Calculated properties

Q: What does a mean-field microkinetic model on rev-vdW-DF2 (worse than guessing on published processes) give for thermal ALD of HfSi from the hafnium precursor Hf(N(CH3)2)4 and the co-reactant SiH2Cl2 on Si-terminated HfSi(210) (axes b < c < a) (doses: 10 Pa for 2 s then 100 Pa for 10 s, with 5 s purges) (remark: this model missed its lab check; growth from the precursor alone may be false; the model has no sink for the precursor's carbon, so any that stays limits growth; saturation is unsure, as dense layers rebuild the surface; no growth of HfSi, with solid C favoured; that may be false, as this functional puts deposition too far uphill; the precursor alone deposits more if its residues can form a compound; not yet steady)?
A: The net per-cycle Hf growth at 300 °C is 0.00 atoms/nm² and the net per-cycle Si growth at 300 °C is 0.0077 atoms/nm².